Computed values

crystal & symmetry & case & functional & remark & result \\
\hline
the reaction Al(CH3)3* → Al(CH3)2* + CH3* on Rh(111) precovered with 9.9 F per nm² & - & 1.01 nm² cell & RPBE//rev-vdW-DF2 & only an estimate, as no saddle converged; a reactant or product has no intact minimum & apparent activation energy relative to the gas-phase reactant -2.36 eV; change in transition-state energy from the clean surface, with both energies relative to the gas -1.51 eV \\
amorphous mixed oxide of indium, gallium and zinc in the atomic proportions 1:3:2 & - & O atom (bonded to 1 In, 1 Ga and 1 Zn; 2.96 Å from the defect) at an O vacancy (charge +2; the missing O was bonded to 2 Ga and 1 Zn; nearest metals Ga at 1.9 Å, Zn at 2.6 Å, Ga at 2.6 Å, Ga at 3.3 Å and Zn at 3.4 Å) & HSE06 on r²SCAN geometries & such values missed their lab check; a learned potential made the glass & C_Q (e²qQ/h) of ¹⁷O 4.93 MHz \\
proton bound to O at the head-to-tail 90° domain wall on (011) in polar orthorhombic (Pca21) Hf0.5Zr0.5O2 & - & a twin that exchanges b and c, by the operation (a,c,b), cations ordered in planes that alternate along a, charge +1, defect at (0.25, 0.75, 0.75) of the non-polar parent's cell, 3-fold O site, one defect per 75 Å² of wall, wall moving with oxygen staying in its cation tetrahedron & r²SCAN+rVV10 & not checked against measurements; the periodic cell distorts the wall's potential step; the wall slides freely from some places; uncorrected for its images' field, which can attract the wall & overall energy barrier for the domain wall to pass the defect, easier direction 0.434 eV; overall DW propagation barrier across the defect site (harder direction) 0.652 eV \\
the gas-phase ion-pair formation e⁻ + S(NEtMe)2 → S(NEtMe)⁻ + NEtMe⁺ (rearranged) + e⁻ & - & - & B2GP-PLYP-D3(BJ)//ωB97X-D3(BJ) & not checked against measurements & 0 K thermochemical limit for the reaction 5.98 eV \\
O vacancy in the vicinity of the a-SiO$_2$/a-La$_2$O$_3$ interface & - & within a-La$_2$O$_3$, 4.0 Å beyond interface 2, first shell of 4 La & HSE06 hybrid DFT & one site in one model; not converged with the cell's size; this method missed its lab check & effective U for charge state 0 0.47 eV; effective U for charge state -1 0.15 eV \\
TiSi$_2$ (titanium silicide) & Cmcm & diffusion of interstitial carbon, along [010], the slowest diffusion direction & r²SCAN + harmonic transition-state theory & not checked against measurements; most of the impurity would be trapped at vacancies, so a measured diffusivity would be lower & base-10 logarithm of the diffusivity D (m²/s) at 100 °C -31.9; base-10 logarithm of the diffusivity D (m²/s) at 400 °C -20.1; base-10 logarithm of the diffusivity D (m²/s) at 800 °C -14.7; activation energy for diffusion from the Arrhenius slope at 400 °C 1.95 eV; common logarithm of the diffusion frequency factor D₀ in m²/s at 400 °C -5.5 \\
α-Al$_2$O$_3$ & R$\bar{3}$c & carbon-lanthanum pair (C$_\text{Al}$–La$_\text{Al}$), defect charge +2, electron spin 1/2, point symmetry ~C1 & HSE06 hybrid DFT & - & total spin population on the Al atoms 0.00 electrons; total spin population on the C atoms 0.00 electrons; total spin population on the La atoms 0.04 electrons; total spin population on the O atoms 0.95 electrons \\
free-standing (001) slab of polar orthorhombic (Pca21) Hf$_{0.5}$Zr$_{0.5}$O$_2$ with 6 cation layers & - & polar axis c, Hf and Zr in alternating planes, 1×2 cell, with 2 OH⁻ on the positive face and 2 H⁺ on the negative face, doped with 1 Be for Hf and 1 O vacancy per 53 Å² cell, dopants in the outermost cation layer at the positive face & r²SCAN on r²SCAN+rVV10 geometries & the same calculation in r2SCAN+rVV10 missed its lab check; includes a lasting rearrangement of the host; the doped film is only metastable with the dopants in the middle; includes a rearrangement of a face with the dopants in the middle & segregation energy of Be from the film's middle, negative if favorable -1.145 eV per Be \\
Cu-Al compound CuAl$_2$ & I4/mcm & isolated 3.11 nm thick (110) slab, atomic layers: 29, termination: Al on both faces, as-cut spacing to next Al layer: 1.35 Å, adsorbate: ordered H on top face, coverage: 4.9 atoms/nm², temperature: 300 K, transport direction: [001] & r2SCAN meta-GGA & not checked against measurements & ballistic-limit G/W 28.6 G₀/nm; specific ballistic conductance G$_b$/A 0.714 ×10¹⁵ S/m²; ballistic conductance per unit area normalised by its bulk value 0.640; σ/σ$_{bulk}$ (same constant τ) 0.518; fraction of the adsorbate-free film's ballistic conductance along the same lattice direction 0.811 \\
hexacoordinate site on the (100) face of ScF$_3$ & - & top Sc atom (originally bonded to 6 F) carrying 1 CO, 1.62 nm² slab cell & r²SCAN+rVV10 & a state may be metastable & Bader charge of the Sc atom 2.27 e; sum of the Bader charges of the ligands 0.05 e; outward displacement Δz of the scandium atom -0.29 Å; shortest bond length between the Sc atom and the surface 2.03 Å; residual coordination number of the Sc atom to the surface 6 \\
reconstructed hydroxylated (0001) surface of hexagonal La$_2$O$_3$ with 10.0 of its OH groups per nm² replaced by bromine & - & removal of one surface atom as LaBr3(g), 1.20 nm² slab cell & HSE06//r²SCAN+rVV10 & not checked against measurements; a rebuilt layer, which a real surface needn't reach; an upper bound & energy required for removal at the least strongly held site found, any ligands being taken from the surface 5.00 eV \\
α-cristobalite SiO2(101) with 4.9 single silanols per nm² & - & reaction O-Zr(NEtMe)3* + H → O-Zr(NEtMe)2(NMeCHMe)* + H2 (hydrogen abstraction by a radical; following O-H* + Zr(NEtMe)4 → O-Zr(NEtMe)3* + HNEtMe; the grafted Zr is bonded to one O and one OH of the surface), 1.63 nm² cell & rev-vdW-DF2//r²SCAN+rVV10 & not checked against measurements; no other adsorption site was searched & binding energy of the reactant to the surface (negative if bound) -0.18 eV \\